We ran optB86b-vdW on Bi₂InAlSe₆ (bismuth indium aluminum selenide) (space group P3m1, No. 156) and found that its magnetic moment is 0.00 μB per atom.
We ran PBEsol, fully quasi-harmonic on intermetallic Ti₂Ta (space group P6/mmm, No. 191) and found that its mean linear thermal expansion at 300 K in the full quasi-harmonic approximation by PBEsol is 8.6 10⁻⁶/K.
When CsCl-type TlMg is calculated with r²SCAN+rVV10, for the best-conducting or the mean polarisation, the energy of the lowest plasmon for the best-conducting or the mean polarisation is 2.27 eV.
When ZnSiAs2 (space group P-4m2) is calculated with PET-OMAD, Reuss's bound at 300 K (on a structure that the potential relaxed and DFT didn't), the Reuss bulk modulus at 300 K by a learned potential is 70 GPa.
When CsSnF₃ (cesium tin fluoride) (space group R3c, No. 161) is calculated with r²SCAN+rVV10, the formation energy is -2.71 eV per atom.
When Cs₃Li₃Sb₂ (cesium lithium antimonide) (space group R3̄m, No. 166) is calculated with DFT (r2SCAN), the formation energy is -0.63 eV per atom.
We ran DFT (r2SCAN) on LiRu2Si (space group Fm-3m) and found that its root-mean-square Fermi velocity is 6.33 10⁵ m/s.
When KBe4As3 (space group P4/mmm) is calculated with DFT (r2SCAN) (remark: without LO-TO splitting), the highest zone-center phonon is 563 cm⁻¹.
When Tl₄Ta₂Se₁₁ (thallium tantalum selenide) (space group P1̄, No. 2) is calculated with DFT (r2SCAN), the electronic permittivity is 8.83.
When LaCuMgSe₃ (lanthanum copper magnesium selenide) (space group Cmcm, No. 63) is calculated with r²SCAN+rVV10, the density is 5.93 g/cm³ and the cohesive energy is 4.56 eV/atom.
We ran DFT (r2SCAN) on Sc2TlN (space group P63/mmc) and found that its density is 7.41 g/cm³, its energy above competing phases is 31 meV/atom, its cohesive energy is 5.00 eV/atom and its states at Fermi level is 0.53 per eV per atom.
We ran DFT (r2SCAN) on Mg₃Al₂C₂ (magnesium aluminum carbide) (space group R3̄m, No. 166) and found that its formation energy is -0.05 eV per atom.